Relaxed structures from a DFT study of a recoiling Ga atom in GaSb (F-43m); bonded to 4 Sb, 144-atom cell at 0 K, 53° from pointing at a bonded neighbour, on a line that passes 2.0 Å from the Sb atom 4.7 Å ahead

They can include metastable forms, forms that only their symmetry keeps from distorting, and reference structures, such as a clean host or a free molecule. Many lattices were held, and may come from another functional. Learned potentials proposed many of the starting structures, and made any amorphous part.

A supercell (72 Ga and 72 Sb atoms), relaxed in r2SCAN:
144
Lattice="12.2667 -9.2 -9.2 12.2667 -9.2 9.2 -12.2667 -9.2 9.2" pbc="T T T"
Ga 9.2 -9.2 -6.133
Sb 7.667 -10.735 -4.6
Sb 13.8 -10.735 -4.6
Ga 9.2 -12.267 -3.067
Ga 15.333 -12.267 -3.067
Ga 6.133 -9.2 -3.067
Ga 12.267 -9.2 -3.067
Sb 7.667 -13.8 -1.535
Sb 13.8 -13.8 -1.535
Sb 4.6 -10.733 -1.533
Sb 10.733 -10.733 -1.533
Sb 7.667 -7.667 -1.533
Sb 4.6 -4.6 -1.535
Ga 3.067 -15.333 0
Ga 9.2 -15.333 0
Ga 15.333 -15.333 0
Ga 0 -12.267 0
Ga 6.133 -12.267 0
Ga 12.267 -12.267 0
Ga 3.067 -9.2 0
Ga 9.2 -9.2 0
Ga 0 -6.133 0
Ga 6.133 -6.133 0
Ga 3.067 -3.067 0
Ga 0 0 0
Sb 1.533 -16.867 1.533
Sb 7.667 -16.867 1.533
Sb 13.8 -16.867 1.533
Sb 19.933 -16.867 1.533
Sb -1.533 -13.8 1.535
Sb 4.6 -13.8 1.535
Sb 10.733 -13.8 1.535
Sb 16.867 -13.8 1.535
Sb 1.533 -10.733 1.533
Sb 7.667 -10.733 1.533
Sb 13.8 -10.733 1.533
Sb -1.533 -7.667 1.533
Sb 4.6 -7.667 1.533
Sb 1.533 -4.6 1.535
Sb -1.533 -1.533 1.533
Ga 3.067 -18.4 3.067
Ga 9.2 -18.4 3.067
Ga 15.333 -18.4 3.067
Ga 0 -15.333 3.067
Ga 6.133 -15.333 3.067
Ga 12.267 -15.333 3.067
Ga 18.4 -15.333 3.067
Ga -3.067 -12.267 3.067
Ga 3.067 -12.267 3.067
Ga 9.2 -12.267 3.067
Ga 15.333 -12.267 3.067
Ga 0 -9.2 3.067
Ga 6.133 -9.2 3.067
Ga 12.267 -9.2 3.067
Ga -3.067 -6.133 3.067
Ga 3.067 -6.133 3.067
Ga 0 -3.067 3.067
Sb 7.667 -19.935 4.6
Sb 13.8 -19.935 4.6
Sb -1.533 -16.865 4.6
Sb 4.6 -16.865 4.6
Sb 10.733 -16.865 4.6
Sb 16.867 -16.865 4.6
Sb -4.6 -13.8 4.6
Sb 1.533 -13.8 4.6
Sb 7.667 -13.8 4.6
Sb 13.8 -13.8 4.6
Sb -1.533 -10.735 4.6
Sb 4.6 -10.735 4.6
Sb 10.733 -10.735 4.6
Sb -4.6 -7.665 4.6
Sb 1.533 -7.665 4.6
Sb 7.667 -7.665 4.6
Sb -1.533 -4.6 4.6
Sb 4.6 -4.6 4.6
Ga 9.2 -21.467 6.133
Ga 15.333 -21.467 6.133
Ga 6.133 -18.4 6.133
Ga 12.267 -18.4 6.133
Ga -3.067 -15.333 6.133
Ga 3.067 -15.333 6.133
Ga 9.2 -15.333 6.133
Ga 15.333 -15.333 6.133
Ga -6.133 -12.267 6.133
Ga 0 -12.267 6.133
Ga 6.133 -12.267 6.133
Ga 12.267 -12.267 6.133
Ga -3.067 -9.2 6.133
Ga 3.067 -9.2 6.133
Ga 9.2 -9.2 6.133
Ga -6.133 -6.133 6.133
Ga 0 -6.133 6.133
Ga 6.133 -6.133 6.133
Sb 7.667 -23 7.665
Sb 13.8 -23 7.665
Sb 4.6 -19.933 7.667
Sb 10.733 -19.933 7.667
Sb 1.533 -16.867 7.667
Sb 7.667 -16.867 7.667
Sb 13.8 -16.867 7.667
Sb -1.533 -13.8 7.665
Sb 4.6 -13.8 7.665
Sb 10.733 -13.8 7.665
Sb -4.6 -10.733 7.667
Sb 1.533 -10.733 7.667
Sb 7.667 -10.733 7.667
Sb 13.8 -10.733 7.667
Sb -7.667 -7.667 7.667
Sb -1.533 -7.667 7.667
Sb 4.6 -7.667 7.667
Ga 9.2 -24.533 9.2
Ga 6.133 -21.467 9.2
Ga 3.067 -18.4 9.2
Ga 9.2 -18.4 9.2
Ga 0 -15.333 9.2
Ga 6.133 -15.333 9.2
Ga -3.067 -12.267 9.2
Ga 3.067 -12.267 9.2
Ga 9.2 -12.267 9.2
Ga -6.133 -9.2 9.2
Ga 0 -9.2 9.2
Ga 6.133 -9.2 9.2
Sb 7.667 -19.933 10.733
Sb -1.533 -16.867 10.733
Sb 4.6 -16.867 10.733
Sb -4.6 -13.8 10.735
Sb 1.533 -13.8 10.735
Sb 7.667 -13.8 10.735
Sb -7.667 -10.733 10.733
Sb -1.533 -10.733 10.733
Sb 4.6 -10.733 10.733
Ga 6.133 -18.4 12.267
Ga -3.067 -15.333 12.267
Ga 3.067 -15.333 12.267
Ga -6.133 -12.267 12.267
Ga 0 -12.267 12.267
Ga 6.133 -12.267 12.267
Sb 4.6 -19.935 13.8
Sb 1.533 -16.865 13.8
Sb -1.533 -13.8 13.8
Sb 4.6 -13.8 13.8
Ga 3.067 -18.4 15.333
Ga 0 -15.333 15.333
Sb -1.533 -16.867 16.867

A supercell after a recoil (72 Ga and 72 Sb atoms), relaxed in r2SCAN:
144
Lattice="12.2667 -9.2 -9.2 12.2667 -9.2 9.2 -12.2667 -9.2 9.2" pbc="T T T"
Ga 9.282 -9.176 -6.168
Ga 12.359 -12.26 -6.121
Sb 10.817 -13.794 -4.6
Sb 16.946 -13.799 -4.566
Sb 7.767 -10.732 -4.635
Sb 13.899 -10.742 -4.573
Ga 6.291 -9.09 -3.18
Ga 9.289 -12.256 -3.07
Ga 12.355 -15.308 -3.047
Ga 18.556 -15.266 -3.012
Ga 15.481 -12.214 -2.992
Sb 7.759 -13.813 -1.553
Sb 4.745 -10.65 -1.618
Sb 16.955 -16.822 -1.542
Sb 13.905 -13.788 -1.525
Sb 10.823 -10.733 -1.532
Sb 7.768 -7.635 -1.539
Sb 4.669 -4.592 -1.542
Ga 12.365 -18.387 0
Ga 18.479 -18.369 -0.016
Ga 3.142 -15.398 -0.007
Ga 9.291 -15.335 0.002
Ga 15.49 -15.254 0.048
Ga 3.151 -12.253 -0.003
Ga 6.269 -12.261 -0.005
Ga 12.367 -12.264 0.003
Ga 9.293 -9.193 -0.014
Ga 3.14 -9.126 -0.002
Ga 0.062 -6.131 0.01
Ga 6.211 -6.116 -0.012
Ga 3.138 -3.063 0
Sb 17.129 -13.602 1.336
Sb 1.591 -16.881 1.546
Sb 7.774 -16.899 1.527
Sb 13.904 -16.838 1.513
Sb 20.007 -16.832 1.518
Sb -1.521 -13.803 1.542
Sb 10.818 -13.799 1.532
Sb 7.767 -10.717 1.54
Sb 13.915 -10.736 1.518
Sb -1.501 -7.661 1.526
Sb 4.695 -7.643 1.546
Sb 1.609 -4.6 1.538
Sb -1.44 -1.527 1.529
Sb 4.744 -13.872 1.603
Sb 1.533 -10.654 1.602
Ga 15.412 -18.387 3.042
Ga 18.418 -15.247 2.97
Ga 15.489 -12.312 2.986
Ga -3.092 -12.198 2.993
Ga 6.201 -21.472 3.088
Ga 3.14 -18.412 3.076
Ga 9.286 -18.431 3.083
Ga 0.052 -15.319 3.054
Ga 12.356 -15.336 3.059
Ga 3.137 -12.261 3.13
Ga 9.285 -12.277 3.069
Ga 6.221 -9.193 3.074
Ga -3.002 -6.121 3.075
Ga 3.152 -6.114 3.083
Ga 6.29 -15.439 3.159
Ga -0.025 -9.113 3.161
Sb 16.934 -16.815 4.546
Sb 10.765 -22.981 4.595
Sb 7.735 -19.941 4.622
Sb 13.861 -19.916 4.575
Sb -1.456 -16.861 4.597
Sb 4.672 -16.913 4.643
Sb 10.814 -16.868 4.596
Sb -4.539 -13.795 4.566
Sb 1.587 -13.809 4.615
Sb 7.761 -13.804 4.626
Sb 13.9 -13.786 4.56
Sb -1.512 -10.752 4.6
Sb 4.69 -10.72 4.62
Sb 10.815 -10.736 4.593
Sb -4.527 -7.679 4.585
Sb 7.742 -7.653 4.606
Sb 1.62 -7.645 4.624
Ga 15.406 -21.467 6.062
Ga 0.087 -18.397 6.13
Ga 12.32 -18.414 6.141
Ga -2.987 -15.3 6.107
Ga 3.142 -15.343 6.139
Ga 15.402 -15.316 6.114
Ga -6.065 -12.267 6.11
Ga 0.063 -12.253 6.135
Ga 12.36 -12.269 6.113
Ga -3 -9.191 6.142
Ga 9.267 -9.207 6.12
Ga -6.052 -6.141 6.114
Ga 9.184 -21.531 6.2
Ga 6.158 -18.482 6.217
Ga 9.286 -15.351 6.153
Ga 6.21 -12.276 6.151
Ga 3.158 -9.179 6.154
Sb 13.801 -23.058 7.602
Sb 13.854 -16.846 7.646
Sb -7.574 -7.689 7.648
Sb 10.769 -26.065 7.667
Sb 10.749 -19.926 7.662
Sb 1.636 -16.893 7.672
Sb 7.748 -16.895 7.669
Sb -1.45 -13.797 7.666
Sb 4.675 -13.812 7.675
Sb 10.819 -13.797 7.661
Sb -4.526 -10.743 7.66
Sb 1.616 -10.726 7.661
Sb 7.744 -10.733 7.669
Sb 13.88 -10.73 7.655
Sb -1.446 -7.666 7.667
Sb 7.542 -22.824 7.844
Sb 4.854 -20.119 7.852
Ga 9.193 -24.463 9.122
Ga 3.224 -18.467 9.141
Ga 12.247 -21.462 9.205
Ga 6.214 -15.361 9.199
Ga 0.093 -15.347 9.186
Ga -2.986 -12.264 9.2
Ga 3.143 -12.265 9.197
Ga 9.284 -12.262 9.199
Ga -12.197 -9.195 9.18
Ga -6.051 -9.216 9.2
Ga 9.189 -18.465 9.272
Sb 7.535 -20.113 10.536
Sb -1.446 -16.866 10.726
Sb 4.696 -16.908 10.731
Sb -4.527 -13.792 10.732
Sb 1.612 -13.809 10.728
Sb 7.741 -13.798 10.723
Sb -7.589 -10.736 10.736
Sb -1.441 -10.732 10.726
Sb 4.684 -10.72 10.714
Ga 6.293 -18.47 12.203
Ga 0.087 -18.425 12.236
Ga 3.155 -15.359 12.233
Ga 6.209 -12.258 12.245
Ga -2.996 -15.339 12.254
Ga 0.07 -12.278 12.259
Sb 4.687 -19.934 13.765
Sb 1.617 -16.891 13.769
Sb 4.682 -13.815 13.768
Ga -0.013 -15.411 15.241
Ga 3.155 -18.418 15.309

A supercell after a recoil (72 Ga and 72 Sb atoms), relaxed in r2SCAN:
144
Lattice="12.2667 -9.2 -9.2 12.2667 -9.2 9.2 -12.2667 -9.2 9.2" pbc="T T T"
Ga 9.291 -9.206 -6.129
Sb 7.752 -10.735 -4.599
Sb 13.876 -10.725 -4.611
Ga 9.285 -12.271 -3.067
Ga 15.389 -12.298 -3.101
Ga 6.224 -9.199 -3.063
Sb 7.75 -13.799 -1.534
Sb 13.864 -13.798 -1.54
Sb 4.686 -10.731 -1.533
Sb 10.817 -10.731 -1.535
Sb 7.761 -7.665 -1.535
Sb 4.688 -4.592 -1.534
Ga 0.09 -18.401 0.003
Ga 15.391 -15.357 -0.039
Ga 3.157 -15.334 -0.011
Ga 9.29 -15.33 -0.01
Ga 0.081 -12.265 -0.008
Ga 6.219 -12.265 0
Ga 12.344 -12.259 0.005
Ga 3.15 -9.205 0.001
Ga 9.286 -9.197 0.001
Ga 0.084 -6.137 0.005
Ga 6.219 -6.133 -0.008
Ga 3.156 -3.061 0.002
Sb 1.631 -16.869 1.527
Sb 7.759 -16.862 1.526
Sb 13.885 -16.87 1.539
Sb 20.024 -16.87 1.533
Sb 4.681 -13.798 1.531
Sb 10.814 -13.796 1.533
Sb 1.615 -10.731 1.535
Sb 7.755 -10.731 1.531
Sb 13.883 -10.73 1.535
Sb -1.451 -7.683 1.506
Sb 4.69 -7.67 1.526
Sb 1.617 -4.594 1.529
Sb -1.446 -1.533 1.531
Sb 16.882 -13.86 1.6
Sb -1.44 -13.769 1.564
Ga -3.071 -12.184 2.968
Ga 12.349 -21.462 3.066
Ga 3.163 -18.405 3.057
Ga 9.294 -18.392 3.058
Ga 15.43 -18.408 3.062
Ga 0.092 -15.336 3.055
Ga 6.223 -15.328 3.056
Ga 12.346 -15.331 3.064
Ga 18.534 -15.341 3.11
Ga 3.143 -12.27 3.065
Ga 9.283 -12.262 3.068
Ga 15.401 -12.22 3.121
Ga 0.065 -9.205 3.067
Ga 6.214 -9.206 3.063
Ga -2.982 -6.167 3.055
Ga 3.139 -6.148 3.051
Ga 0.076 -3.077 3.068
Sb 10.809 -22.995 4.602
Sb 7.752 -19.926 4.588
Sb 13.888 -19.932 4.595
Sb -1.448 -16.86 4.596
Sb 4.68 -16.858 4.592
Sb 10.816 -16.86 4.601
Sb 16.948 -16.866 4.603
Sb -4.482 -13.771 4.594
Sb 1.607 -13.799 4.601
Sb 7.747 -13.793 4.594
Sb 13.874 -13.805 4.609
Sb -1.465 -10.759 4.581
Sb 4.68 -10.736 4.596
Sb 10.817 -10.732 4.602
Sb -4.537 -7.687 4.576
Sb 1.612 -7.672 4.593
Sb 7.756 -7.669 4.592
Sb -1.468 -4.611 4.588
Sb 4.677 -4.603 4.575
Ga 12.354 -24.526 6.13
Ga 15.422 -21.466 6.13
Ga 9.328 -21.4 6.128
Ga 0.079 -18.394 6.133
Ga 12.36 -18.395 6.127
Ga 6.273 -18.339 6.115
Ga -2.986 -15.325 6.127
Ga 3.151 -15.32 6.129
Ga 9.276 -15.326 6.13
Ga 15.42 -15.33 6.143
Ga -6.047 -12.266 6.124
Ga 6.214 -12.264 6.131
Ga 12.346 -12.262 6.145
Ga 0.08 -12.249 6.13
Ga -2.975 -9.196 6.105
Ga 3.147 -9.201 6.126
Ga 9.286 -9.198 6.137
Ga 6.186 -6.153 6.103
Ga -6.03 -6.14 6.119
Ga 0.072 -6.139 6.117
Sb 7.817 -23.056 7.599
Sb 4.613 -19.849 7.584
Sb 13.886 -22.996 7.665
Sb 10.828 -19.887 7.69
Sb 1.617 -16.859 7.661
Sb 7.791 -16.863 7.692
Sb 13.889 -16.867 7.669
Sb -1.449 -13.795 7.662
Sb 4.685 -13.798 7.667
Sb 10.817 -13.804 7.667
Sb -4.505 -10.729 7.653
Sb 1.625 -10.731 7.67
Sb 7.759 -10.739 7.664
Sb 13.888 -10.73 7.669
Sb -7.572 -7.661 7.659
Sb -1.449 -7.67 7.66
Sb 4.693 -7.681 7.668
Ga 3.138 -18.347 9.246
Ga 0.082 -15.323 9.199
Ga 6.215 -15.341 9.191
Ga -2.981 -12.259 9.193
Ga 3.154 -12.264 9.203
Ga 9.285 -12.275 9.207
Ga -6.034 -9.194 9.185
Ga 0.087 -9.197 9.192
Ga 6.231 -9.21 9.201
Ga 9.334 -24.536 9.251
Sb 6.333 -21.326 9.318
Ga 9.202 -18.486 9.282
Sb -1.444 -16.866 10.731
Sb -4.514 -13.797 10.725
Sb 1.615 -13.794 10.736
Sb 7.753 -13.812 10.733
Sb -7.567 -10.727 10.722
Sb -1.443 -10.729 10.727
Sb 4.7 -10.738 10.734
Sb 4.707 -16.862 10.762
Ga 7.906 -19.768 10.889
Ga 6.286 -18.494 12.174
Ga 0.084 -18.394 12.273
Ga -2.981 -15.328 12.258
Ga 3.152 -15.329 12.26
Ga -6.044 -12.265 12.256
Ga 6.225 -12.279 12.27
Sb 4.703 -19.901 13.805
Sb 1.618 -16.86 13.799
Sb 4.685 -13.804 13.802
Ga 3.151 -18.397 15.336
Sb -1.443 -16.866 16.866
